First-principles data

Crystal  Case  Method  Mean distance between bonded silicon and phosphorus atoms [Å]  Mean distance between bonded silicon and carbon atoms [Å]  Shortest nonbonded H...H distance between molecules [Å]  Shortest intermolecular phosphorus–hydrogen contact distance [Å]  Shortest intermolecular carbon–hydrogen contact distance [Å]
solid C11H23PSi (SMILES C[Si](C)(C)P1C2CCCC1CCC2)  molecular crystal, space group P21/c, 4 formula units per primitive cell  rev-vdW-DF2  2.286  1.891  2.16  2.93  2.82